Simulation summary

Compound & Space group & System & Functional & Remark & Top optical phonon [cm⁻¹] \\
\hline
Mg2TeF2 & I4/mmm & - & GGA-PBEsol & without LO-TO splitting & 356 \\
In2Al3As5 & I-4m2 & at 2 GPa & GGA-PBEsol & without LO-TO splitting & 375 \\